First-principles data

compound & symmetry & method & remark & K$_0$ [GPa] \\
\hline
Nb$_4$CoIr$_3$ & No. 139 & HSE12s & - & 265 \\
GaAl5P3Bi3 & Pmm2 & r2SCAN & - & 61 \\
TiPd2Cu & I4/mmm & PBEsol & - & 193 \\
CuSnP$_2$ & No. 122 & PBEsol & - & 83 \\
La2NiGaC & P4/mmm & HSE06 & - & 85 \\
Ta$_3$VPt$_4$Al$_4$ & No. 215 & PBEsol & - & 182 \\
Cs$_4$AuHCl$_2$ & No. 10 & PBEsol & - & 12 \\
Sr3Al & P4/mmm & PBEsol & - & 18 \\
Cs2RbInF4 & P2/m & PET-MAD-S 1.6+D3(BJ) (machine-learned potential) & - & 31 \\
Ba$_2$SrNa & No. 99 & PET-MAD-S 1.6 (machine-learned potential) & - & 8 \\
Ni$_4$CuAgAl$_2$ & No. 65 & EAM (force field) & doubtful: it relaxed to a cell whose proportions differ from the given one's by over 8% & 94 \\
ZnAlBSe4 & I-4 & PBEsol & - & 54 \\